Compound & Symmetry & System & Theory & Result \\
\hline
Sr₂Rh₃PdGe₄ & P4̄m2, No. 115 & neutral V_Ge defect (site 1 of 3), simulation box of 30 atoms & PBEsol & density of states N(E) averaged over approximately E_F ± 0.4 eV 0.613 states/eV per atom \\
Au3Cu2 & I4/mmm & - & EAM (force field) & mean atomic volume 14.6 Å³/atom \\
MgCuIn₄ & I4/mcm, No. 140 & neutral V_In defect, simulation box of 24 atoms & r2SCAN & density of states N(E) averaged over approximately E_F ± 0.4 eV 0.349 states/eV per atom \\
Sr₅Ga₂Sb & Fmmm, No. 69 & neutral Sb_Ga defect, simulation box of 32 atoms & r2SCAN & density of states N(E) averaged over approximately E_F ± 0.4 eV 0.726 states/eV per atom \\
ordered LiTe₀.₅S₁.₅ & P2₁/c, No. 14 & (0 0 1) surface, film 7.7 angstroms in thickness & r2SCAN & CBM depth below vacuum 4.34 eV \\
Na2CdTiO4 & I-4 & (100) surface, 10.2 Å film & r2SCAN & surface energy 0.95 J m⁻² \\
BaH₂TeO₂F₄ & Pmn2₁, No. 31 & (1 0 0) surface, film 12.3 angstroms in thickness & HSE06 & ionisation energy 7.87 eV \\
ordered ZrTaSe₃.₇₅S₀.₂₅ & P3m1, No. 156 & - & r2SCAN+rVV10 & density of states N(E) averaged over approximately E_F ± 0.4 eV 0.356 states/eV per atom \\